Calculated properties

thermal ALD of TiSi2 on Si/Ti-terminated C54-TiSi2(131) (axes a < b < c) from TiCpCl3, then SiH3N(CH3)2 (doses: 10 Pa for 2 s then 100 Pa for 10 s, with 5 s purges) was studied in a mean-field microkinetic model on optB88-vdW//rev-vdW-DF2 (worse than guessing on published processes) (remark: this model missed its lab check; the model has no sink for the precursor's carbon, so any that stays limits growth; saturation is unsure, as dense layers rebuild the surface; no growth of TiSi2, with solid Si3N4 favoured; that may be false, as this functional puts deposition too far uphill), where its net Si atom uptake per ALD cycle at 200 °C equals 0.00 atoms/nm² and its net Ti atom uptake per ALD cycle at 200 °C equals 0.00 atoms/nm².
thermal ALD of Ti5Si3 on Si/Ti-terminated Ti5Si3(0001) using TiCl4 and then Si2H6 (doses: 10 Pa for 2 s then 100 Pa for 10 s, with 5 s purges) was studied in a mean-field microkinetic model on optB88-vdW//rev-vdW-DF2 (worse than guessing on published processes) (remark: this model missed its lab check; some by-products' volatility is assumed; no growth of Ti5Si3; that may be false, as this functional puts deposition too far uphill), where its net Si atom uptake per ALD cycle at 300 °C equals 0.29 atoms/nm² and its net Ti atom uptake per ALD cycle at 300 °C equals 0.14 atoms/nm².